Computed values

LaAl2Ge2 in P-3m1 was studied in r²SCAN, where its energy of formation equals -0.55 eV/atom.
cubic BaF<sub>2</sub> in Fm-3m (at 2 GPa) was studied in GW (G₀W₀@PBEsol), where its theoretical band gap equals 9.88 eV. Measurements on BaF2 (Fm-3m) at ambient pressure find a band gap of 10.5 eV.
Within MACE-MPA-0 (machine-learned potential), C<sub>2</sub>Ca-I is found to have an energy of formation of -0.08 eV/atom. When C2Ca (I4/mmm) is measured, the formation enthalpy is -59.1 kJ/mol (298 K).
fcc Ca in Fm-3m (+1% biaxial strain in the (111) plane) was studied in GGA-PBEsol (remark: doubtful), where its Drude plasma energy (mean over directions) equals 4.033 eV and its Drude plasma energy (in the basal plane) equals 4.040 eV.